We ran PBE0-D3(BJ)//ωB97X-D3(BJ) on the gas-phase dissociative ionization e⁻ + GeF(hmds) → Ge(hmds)⁺ + F + 2 e⁻ (hmds: bis(trimethylsilyl)amido) (remark: not checked against measurements) and found that its minimum energy thermochemically required for the reaction at 0 K is 11.05 eV.